DFT results

r²SCAN gives B₃O₉RbZn₄ (P2/c, #13) an electron mass (at 8° from [101]) of 0.53 m_e and an electron mass (across that direction) of 0.46 m_e.

r2SCAN+rVV10 predicts that Br₇GaSe (Pc, #7) has an electron mass (along b) of 1.4 m_e and an electron mass (along a) of 1.6 m_e.

r2SCAN+U gives CsMgMoF6 (Imma) an electron mass (along b) of 0.63 m_e, an electron mass (along a) of 4.7 m_e and an electron mass (along c) of 11 m_e.

r²SCAN gives AuF₅Pd (C2/c, #15) an electron mass (at 3° from the normal to the ab plane) of 0.69 m_e, an electron mass (at 3° from a) of 1.9 m_e and an electron mass (along b) of 6.4 m_e.

r2SCAN+rVV10 gives Cl₆CsRb (P2/m, #10) an electron mass (at 19° from [101]) of 0.65 m_e, an electron mass (at 6° from [10−1]) of 17 m_e and an electron mass (along b) of 17 m_e.

r2SCAN+U predicts that CdCl₈In₂U (P2/m, #10) has an electron mass (at 19° from [10−1]) of 40 m_e.

r2SCAN+U+rVV10 gives RbCaVBr6 (P312) an electron mass (in the ab plane) of 12 m_e and an electron mass (along c) of 7.2 m_e.

r2SCAN+U gives CaO₂₀P₄V₄ (P-1, #2) an electron mass (along a) of 1.2 m_e and an electron mass (at 22° from b) of 16 m_e.

r²SCAN gives AlCaNaO₇Si₂ (P2₁, #4) an electron mass (along c) of 0.46 m_e, an electron mass (along b) of 0.46 m_e and an electron mass (along a) of 0.54 m_e.

r2SCAN+U gives MnCr2WO8 (Cmmm) an electron mass (along c) of 0.74 m_e, an electron mass (along b) of 2.1 m_e and an electron mass (along a) of 5.0 m_e.

r2SCAN+U predicts that O₁₂P₃SnV₂ (C2, #5) has an electron mass (along b) of 8.9 m_e and an electron mass (at 6° from the normal to the ab plane) of 11 m_e.

r²SCAN predicts that Al₂Ca₂Hf₂O₉ (Pbcn, #60) has an electron mass (along b) of 1.5 m_e, an electron mass (along c) of 4.0 m_e and an electron mass (along a) of 5.9 m_e.